Simulation summary

Formula, Space group, Case, Theory, Remark, Result
"hydroxylated monoclinic HfO2(001), with 7.6 bridging OH per nm²", -, "reaction O-H* + O-InMe2* → (O)2InMe* + CH4 (later ligand exchange; following O-H* + InMe3 → O-InMe2* + CH4; the grafted In is bonded to two O of the surface), simulation box cross-sectional area: 1.06 nm2", r²SCAN+rVV10, not checked against measurements, ΔE_rxn (to separated products) -0.01 eV; reaction energy excluding product desorption -0.25 eV; volatile by-product desorption energy 0.25 eV
cubic boron nitride, F-43m, "S–C defect pair (S_N–C_N), charge 0, atom: C with 4 B at 1.54 to 1.56 Å, part of the defect", r²SCAN ΔSCF, such values missed their lab check, "C 1s BE shift referenced to the carbon-on-nitrogen defect with charge -1 0.91 eV; C 1s BE shift due to initial-state effects, relative to the C-on-N defect at q = -1 1.00 eV; final-state relaxation contribution to the C 1s BE shift (reference: C on the N sublattice at charge -1) -0.09 eV"
bixbyite-structure In2O3(111) fluorinated to 3.4 F per nm², -, "ligand transfer F* + Ga(NMe2)3 → NMe2* + GaF(NMe2)2, which hands NMe2 to a top In atom (originally bonded to 3 O and 3 F), periodic surface cell, 1.78 nm² in area", r²SCAN+rVV10, this method missed its lab check on barriers; a higher saddle may lie on the way; its electronic state is in doubt, backward barrier from the adsorbed product state 0.40 eV
amorphous In-Ga-O with In:Ga = 1:5, -, "Ga atom (bonded to 5 O; 3.80 Å from the defect) at interstitial H (charge -1; as a hydroxyl; nearest metals Ga at 2.6 Å, In at 2.7 Å, Ga at 2.8 Å, Ga at 2.9 Å and Ga at 3.2 Å)", HSE06 on r²SCAN geometries, "such values missed their lab check; a learned potential made the glass; metals trap two of the electrons, and in HSE06 such forms are almost never as stable as charge +1; includes a lasting rearrangement of the glass", ⁷¹Ga C_Q -9.9 MHz
O vacancy with added 2 H near the interface of SiO2 on Si(001) (model 3), -, "0.3 Å deep in Si, measured from interface 1", TASK, one site in one model; shallow levels aren't counted, most stable charge state over the full Si bandgap 0.00 e
clean GaAs(110), -, "O atom (bonded to H and C) of intact adsorbed hexafluoroacetylacetone (enol), 0.74 nm⁻² coverage", r²SCAN ΔSCF on r²SCAN+rVV10 geometries, not checked against measurements, O 1s binding energy shift referenced to the O bonded to H and C in gas-phase Hhfac -3.08 eV; initial-state part of the O 1s shift (relative to O bonded to H and C in gaseous Hhfac) -1.09 eV; final-state (screening) part of the O 1s shift (relative to O bonded to H and C in gaseous Hhfac) -1.99 eV
"beryllium and germanium co-doped AlN, rocksalt phase, at 16.7% and 16.7% of the cation sites, respectively", -, "zero external stress, random alloy modelled by one Al32Be8Ge8N48 SQS", r²SCAN+rVV10, -, cell volume normalized per cation site 16.45 Å³
the reaction Rh(cyclo[CCH2CH2CHCHCH2CH2CH])(Cp)* → Rh(Cp)* + cyclo[CCH2CH2CHCHCH2CH2CH]* on Rh(100), -, -, harmonic transition-state theory on rev-vdW-DF2, "this method missed its lab check on barriers; an adsorbate's ring lies on the surface, and has nearly left its metal; the barrier may be too low, as DFT didn't follow the whole path; the barrier may be far too high, as the path may not begin at the reactant's lowest pose", log10 of the forward rate constant in s⁻¹ at 200 °C 4.0; log10 of the forward rate constant in s⁻¹ at 300 °C 5.6; log10 of the forward rate constant in s⁻¹ at 400 °C 6.8
wurtzite aluminium nitride, P63mc, "substitutional vanadium impurity at the Al site, charge +1, spin 1/2, about Cs symmetry, nucleus: Al with 4 N at 1.88 to 1.92 Å, 3.12 Å from the atom with the most spin", DD-PBE0 on HSE06 geometries, sensitive to the k-mesh, aluminum-27 nuclear quadrupole coupling eQV_zz/h 4.04 MHz; net unpaired spin inside the atomic Voronoi polyhedron 0.001 electrons
sphalerite zinc(II) selenide, -, "substitutional Sb impurity at the Zn site (Sb_Zn), charge state +1", HSE06, "from a small supercell, whose images affect the defect strongly", direction-independent on-site spring constant k of antimony 8.0 eV/Å²
O vacancy with 2 N in place of 2 O beside it near the interface of amorphous Al2O3 on β-Ga2O3(-201), -, "z = 1.1 Å into amorphous Al2O3, with z = 0 at interface 1", HISS, one site in one model; shallow levels aren't counted; involves a charge at which two N have bonded as N2 or its anion; the defect moves or rebonds away from this site; includes a wider rearrangement of the stack; a more oxidized form may be more stable, equilibrium charge state for E_F at E_V of β-Ga2O3 4 e; thermodynamically stable charge state with Fermi level at the conduction band edge of β-Ga2O3 0.00 e
amorphous phase of In-Ga-Zn-O with 5:1:3 cation stoichiometry, -, "In atom (bonded to 5 O at 2.01 to 2.50 Å), pristine structure from quench run 5", r2SCAN, "such values missed their lab check, which had only other elements; a learned potential made the glass", nuclear quadrupole interaction constant C_Q(¹¹⁵In) 324 MHz; electric-field-gradient (EFG) asymmetry η 0.41
cubic titanium mononitride, Fm-3m, "cleavage through a sheet of interstitial B in the (100) plane, 1 B per 4 primitive 2D cells (2.79 nm⁻²), neutral cell, 2.12 Å interlayer gap at the cut, mixed Ti/N termination on both sides, B at the relaxed free surface after fracture", r2SCAN, -, work function φ (of the face with B) 4.93 eV
amorphous In-Zn oxide (In:Zn = 5:1), -, "In atom (bonded to 5 O; to 4 O without the defect; 3.12 Å from the defect) at interstitial H (charge -1; as H on metal; nearest metals Zn at 1.7 Å, In at 2.2 Å, In at 2.4 Å, Zn at 3.1 Å and In at 3.1 Å)", r2SCAN, "such values missed their lab check, which had only other elements; a learned potential made the glass; usually not the lowest form at this charge; includes a lasting rearrangement of the glass", nuclear quadrupole interaction constant C_Q(¹¹⁵In) -55 MHz; electric-field-gradient (EFG) asymmetry η 0.85
In3AlAs4, P-43m, "Sr on Al's site, an ordered alloy", DD-RSH-CAM, a further charge may be stable; this method missed its lab check, maximum stable charge state 0.00 e; lowest stable net charge -1 e
a Ge vacancy near the interface of HfO2 on Ge(001), -, "1.8 Å into the Ge from interface 1, the upper (001) face of Ge against HfO2, at a site bonded to 4 Ge", r2SCAN, one site in one model; one charge is only metastable; the defect moves or rebonds away from this site; includes a wider rearrangement of the stack; not converged with the cell's size; the same calculation in HSE06 missed its lab check, (+2/+1) charge transition level above the Ge VBM 0.75 eV; (+2/-2) charge transition level above the Ge VBM 0.58 eV
amorphous In3GaZn2O8 capped with amorphous Al2O3, -, "O atom (bonded to 1 H at 0.98 Å, 1 Ga at 1.97 Å, 1 Zn at 2.02 Å and 1 In at 2.42 Å; bonded to the added H; 1.6 Å into the amorphous In3GaZn2O8 from the interface) at an In vacancy with added H (charge +1; spin moment 1 μB; 1.6 Å into the amorphous In3GaZn2O8 from the interface) in a stack", PBEsol ΔSCF on HSE06 geometries, atoms' shifts narrowly missed their lab check; one small model of the interface; the mean of any spin-split line; the passivant doesn't stay bonded at the defect, "O 1s BE shift (reference: mean peak position inside the amorphous In3GaZn2O8, defect absent) 1.66 eV"
layered hexagonal (held flat) GaN with Zn on 8.33% of the cation sites and Si on 8.33% of the cation sites, -, "clamped to the wurtzite phase's (0001) plane at 0% biaxial strain, one quasi-random Ga40Zn4Si4N48 cell", r²SCAN+rVV10, -, "cell volume normalized per cation site 21.65 Å³; c/a ratio 1.581; σ_∥ (mean in-plane stress, tensile positive) -18.1 GPa"
intermediate 1 in the scission of the Si-Ge bond of SiGe (cluster model Si(GeH3)(OH)2-GeH3) by HF in an aqueous medium, -, "6 further explicit waters, etchant at 1 mol/L, associative path; at this point: adduct", B3LYP-D4/C-PCM, -, r(Si–Ge_leaving) 2.486 Å; new-bond length d(Si–F) 1.813 Å; angle between the newly formed bond and the leaving-group bond 177 deg
luzonite AlGa3As4, -, "substitutional Ru impurity at the Al site (Ru_Al), alloy with ordered site occupancies", r2SCAN, -, "Q_Bader(Ru), q = +1 0.14 e; Q_Bader(Ru), q = 0 0.12 e; Q_Bader(Ru), q = -2 0.04 e"
near-interface Si dangling bond with two Si and one Ge back-bonds in the HfO2/SiO2/Si-strained Si0.75Ge0.25(001) stack, -, "0.4 Å into the Si0.75Ge0.25 from interface 1, the upper (001) face of Si0.75Ge0.25 against SiO2, total charge 0, reaction: Si-H + H′2 → Si-H′ + HH′", r²SCAN + transition-state theory with a kT/h prefactor, "one path at one site in one model; more than one step, with one saddle converged; the same calculation in HSE06 missed its lab check", base-10 logarithm of the zero-point-corrected forward rate in s⁻¹ at 125 °C -20.6; base-10 logarithm of the zero-point-corrected forward rate in s⁻¹ at 400 °C -6.7; log10(k_rev/s⁻¹) with zero-point energy correction at 125 °C -16.9; log10(k_rev/s⁻¹) with zero-point energy correction at 400 °C -4.5
amorphous Ga-Zn-O with Ga:Zn = 1:5, -, "Zn atom (bonded to 4 O; 3.97 Å from the defect) at interstitial H (charge +1; as a hydroxyl; nearest metals Zn at 2.4 Å, Ga at 2.5 Å, Zn at 2.6 Å, Zn at 2.6 Å and Zn at 2.8 Å)", r2SCAN, such values missed their lab check; a learned potential made the glass; includes a lasting rearrangement of the glass, ⁶⁷Zn C_Q 27.5 MHz; electric-field-gradient (EFG) asymmetry η 0.17
α-aluminium oxide, -, "Cu–La defect pair (Cu_i–La_Al), charge +3, spin 1, about C1 symmetry, nucleus: O with 1 Cu at 1.91 Å and 4 Al at 1.95 to 2.11 Å, 1.91 Å from the atom with the most spin", HSE06, -, principal component of A(¹⁷O) with the smallest absolute value -3.21 MHz; intermediate-magnitude principal value of the ¹⁷O hyperfine tensor -3.31 MHz; ¹⁷O HFC principal value A_ii (greatest in magnitude) -50.4 MHz; core spin-polarisation contribution to A_iso(¹⁷O) 12.4 MHz
hydroxylated w-ZnO(0001) with a bridging OH coverage of 5.6 nm⁻², -, "C atom (in C2H5OZn; bonded to 3 H and C) of the adsorbed product of the step O-ZnEt* + H2O2 → O-Zn(OEt)* + H2O (earlier: ZnEt2 binds at O-H and loses Et as C2H6), 0.92 nm⁻² coverage", r²SCAN+rVV10, the slab has an unscreened polarization field; the product may have lower forms, bond length d(C-H) 1.09 Å; d(C–C) 1.51 Å; z coordinate relative to the highest non-hydrogen atom of the slab without adsorbate 2.9 Å